Co₃In₂P₄ in No. 14 | r²SCAN+rVV10 | density 6.48 g/cm³ | energy above competing phases 70 meV/atom | cohesive energy 4.19 eV/atom | states at Fermi level 0.31 per eV per atom